Computed values

* amorphous-phase InGaZnO4, O atom (bonded to 2 In and 2 Ga; 2.66 Å from the defect) at an O vacancy holding two H (charge 0; as two H on metals; the missing O was bonded to 3 In and 1 Zn; nearest metals In at 2.1 Å, In at 2.3 Å, Zn at 2.3 Å, In at 2.4 Å and Zn at 2.9 Å): HSE06 on r²SCAN geometries (remark: such values missed their lab check; a learned potential made the glass; includes a lasting rearrangement of the glass) ¹⁷O C_Q 1.86 MHz